DFT results

We ran transition-state theory on ωB97M-V//r2SCAN+rVV10 on the etch step (*NH)3SiF + HF(g) + HF(g) → (*NH)2SiF2 + *NH2 + HF(g) (HF breaking the Si-N back bond, with a second HF as the proton's relay; NH in place of three of the site's O neighbours) on α-cristobalite SiO2(101) with 4.9 single silanols per nm² (1.63 nm² cell) (remark: r2SCAN+rVV10 missed its lab check on barriers; a higher saddle may lie on the way; the products lie above the transition state; the saddle covers only a later part of the step) and found that its log10 of the kinetic constant in s⁻¹ for the adsorbed molecule passing over the barrier at 25 °C is 5.2, its log10 of the kinetic constant in s⁻¹ for the adsorbed molecule passing over the barrier at 250 °C is 8.3 and its log10 of the kinetic constant in s⁻¹ for the adsorbed molecule passing over the barrier at 600 °C is 10.0.